## tetragonal Sr2ZrRuO6 in I4/m, biaxial ε∥ = +1%, (001) plane
PBEsol results
lattice constant a: 5.686 Å
lattice constant c: 8.029 Å
density: 5.931 g/cm³
mean distance to the nearest neighbour: 2.116 Å
shortest distance from O to its first shell of neighbours: 1.964 Å
longest distance from O to its first shell of neighbours: 2.080 Å